Simulation summary

Gd5O4(SeO3)2Br3 (C2/m) / r2SCAN / b-axis hole mass mh,b: 4.5 mₑ / hole effective mass at 16° from the a axis: 6.7 mₑ / hole effective mass mh* at 16° from the (001) normal: 15 mₑ